Computed values

complex of NV⁻ and three side-position Si impurities (10% ²⁹Si) in diamond (0.5% ¹³C) at an applied strain of (−1, −1, 0)% by PBE (216 sites) and PyCCE -> isotropic hyperfine coupling of ¹³C at C1 150 MHz, nuclear memory count per defect centre 0.429, T2* 3.55 µs, T2 1.88 ms